DFT results

According to mBEEF, Pt3Ni5Ge3Si5 in No. 8 has a DOS within ~0.4 eV of EF of 0.302 states/eV per atom.
According to r²SCAN, Ti2CN in No. 164 (P-3m1 atomic arrangement with 33% mixed pairs) has a DOS within ~0.4 eV of EF of 0.302 states/eV per atom.
At the LDA level, HfZrW2C2N2 in No. 12 shows a DOS within ~0.4 eV of EF of 0.428 states/eV per atom.
According to LDA, niobium tin telluride (Nb2Sn3Te10) in No. 164 has a DOS within ~0.4 eV of EF of 0.625 states/eV per atom.
At the HSE06+D3(BJ) level, C4H12AuN2O6 in No. 15 shows a DOS within ~0.4 eV of EF of 0.110 states/eV per atom.
According to rev-vdW-DF2, tantalum tungsten selenide (Ta3WSe8) in No. 166 has a DOS within ~0.4 eV of EF of 0.507 states/eV per atom.
At the r²SCAN level, Cd2Pb2SbPAs2 in P1 (on the lattice of Mg2Pb2SbPAs2) shows a DOS within ~0.4 eV of EF of 0.104 states/eV per atom.
According to vdW-DF2, scandium telluride (Sc3Te4) in No. 220 has a DOS within ~0.4 eV of EF of 0.909 states/eV per atom.
At the AM05 level, the Ni-Au-In compound Ni5AuIn9 in No. 157 shows a DOS within ~0.4 eV of EF of 0.305 states/eV per atom.
According to vdW-DF2, HfZr2Ni4Ge4 in Immm (+1% uniaxial strain along [100], other dimensions held) has a DOS within ~0.4 eV of EF of 0.449 states/eV per atom.
According to rev-vdW-DF2, Zr2TiPtSe8 in P2/m (at 1 GPa) has a DOS within ~0.4 eV of EF of 0.282 states/eV per atom.
At the PBEsol level, Ga2PAs in No. 164 shows a DOS within ~0.4 eV of EF of 0.386 states/eV per atom.